{"compound": "NbWMn4", "space_group": "F-43m", "system": "neutral N interstitial, 24-atom cell", "method": "DFT-r2SCAN", "N(E) within ~0.4 eV of E_F [states/eV per atom]": 0.951, "spin polarization around the Fermi energy [%]": 24.83, "total magnetic moment per cell [Bohr magnetons]": 25.58, "highest spin moment of any atom [Bohr magnetons]": 2.473}
{"compound": "Sc4CNO2", "space_group": "I4/mmm", "system": "v_C^{×}, calculated in a cell of 40 atoms", "method": "DFT-HSE06", "N(E) within ~0.4 eV of E_F [states/eV per atom]": 0.180}
{"compound": "NbAu2Zn3", "space_group": "P4/mmm", "system": "N_i^{×}, calculated in a cell of 24 atoms", "method": "r2SCAN+SOC", "N(E) within ~0.4 eV of E_F [states/eV per atom]": 0.385}
{"compound": "Hf3AlN", "space_group": "Cmcm", "method": "DFT (LDA)", "N(E) within ~0.4 eV of E_F [states/eV per atom]": 0.529}
{"compound": "rocksalt indium monoselenide", "system": "Ca_In, on 1 of 16 sublattice sites", "method": "DFT (LDA)", "N(E) within ~0.4 eV of E_F [states/eV per atom]": 0.426}
{"compound": "Zr2Pd9Al", "space_group": "P4/mmm", "system": "Hf_Zr, on 1 of 4 sublattice sites", "method": "DFT-r2SCAN", "N(E) within ~0.4 eV of E_F [states/eV per atom]": 0.304}
{"compound": "InGaNAs", "space_group": "Cm", "method": "DFT-r2SCAN", "N(E) within ~0.4 eV of E_F [states/eV per atom]": 0.108}
{"compound": "Ga2NAs", "space_group": "R3m", "system": "S_N, on 1 of 7 sublattice sites", "method": "rSCAN", "N(E) within ~0.4 eV of E_F [states/eV per atom]": 0.099}
{"compound": "Co2Pd3Ni3", "space_group": "Cm", "system": "Ni_Pd^{×} (next to 4 Co, 5 Ni and 3 Pd), calculated in a cell of 24 atoms", "method": "DFT-HSE06", "N(E) within ~0.4 eV of E_F [states/eV per atom]": 0.289, "spin polarization around the Fermi energy [%]": -28.25, "total magnetic moment per cell [Bohr magnetons]": 24.88, "highest spin moment of any atom [Bohr magnetons]": 2.265}
{"compound": "Ba4SrB3N6", "space_group": "Im-3m", "system": "Cs_Ba, on 1 of 8 sublattice sites", "method": "WC", "N(E) within ~0.4 eV of E_F [states/eV per atom]": 0.399}
{"compound": "TaTi4Pt3", "space_group": "Cmmm", "method": "DFT-r2SCAN", "N(E) within ~0.4 eV of E_F [states/eV per atom]": 1.087, "enthalpy of mixing ΔH_mix from the Cmmm end members Ta5Pt3 and Ti5Pt3 [meV/atom]": 1.931}
{"compound": "Ca2Pt3CuAs4", "space_group": "P-4m2", "system": "neutral As vacancy (site 1 of 3), 30-atom cell", "method": "DFT-HSE06", "N(E) within ~0.4 eV of E_F [states/eV per atom]": 0.323}